| formula | case | method | mean distance from S to 2 O neighbours (for the defect's S) [Å] |
|---|---|---|---|
| monoclinic hafnium oxide | S on the O site complexed with Sr on the Hf site (S<sub>O</sub>–Sr<sub>Hf</sub>), q = +2, 3-coordinate O site, point group C1 | HSE06 at r²SCAN's lattice | 1.630 |